Computed values

crystal & symmetry & case & theory & remark & result & expt. \\
\hline
MgB₂SeS₃ & Cm & biaxially strained by +2.25% in the (100) plane & DFT (LDA) & - & energy relative to the unstrained cell 6.095 meV/atom; mean in-plane stress, positive in tension 2.599 GPa & - \\
Cr₂YGeSi & I4mm & - & PET-OMat-S (machine-learned potential) & not the ground state & lowest optical phonon at the zone centre (negative if imaginary) -71.00 cm⁻¹ & - \\
AgCuSc2Se4 & I-42m & +0.75% uniaxial strain along [001] & HISS+SOC & - & theoretical band gap 2.65 eV & - \\
AuBa₂P & Fm3̄m & - & DFT-PBEsol & doubtful & mean electronic relative permittivity 19.87; long-wavelength refractive index (mean over directions) 4.458 & - \\
ordered MgSn₀.₅Si₀.₅N₂ & I4̄2m & - & DFT-r2SCAN & - & volume 12.1 Å³ per atom & - \\
ZnBaBO₃F & P6̄ & biaxially strained by +1% in the (112̄0) plane & DFT-PBEsol & without LO-TO splitting & highest zone-center phonon 1236 cm⁻¹ & - \\
AgCu2Sn2 & P-6m2 & on the lattice of PdCu2Sn2 & DFT-HSE06 & - & density of states within about 0.2 eV of the Fermi level 0.314 states/eV per atom & - \\
AlZn₂LiSe₄ & I4̄2m & - & DFT-PBEsol & without LO-TO splitting & highest zone-center phonon 370 cm⁻¹ & - \\
SrPt3P & I4mm & on the lattice of CaPt3P & DFT-HSE06 & - & theoretical band gap 0.00 eV & unstrained SrPt3P (P4/nmm): band gap 0 eV (a metal, no gap) \\
MgPd5 & P-62m & on the lattice of RuPd5 & DFT-PBEsol & without LO-TO splitting & highest zone-center phonon 286 cm⁻¹ & - \\
Cs2CoS2F & P-3m1 & +2.25% uniaxial strain along [0001], other dimensions held & DFT (LDA) & - & energy relative to the unstrained cell 3.781 meV/atom; uniaxial stress, positive in tension 2.569 GPa & - \\
RuRh2Al3 & P4/mmm & - & MS-PBEl & - & volume 13.3 Å³ per atom & - \\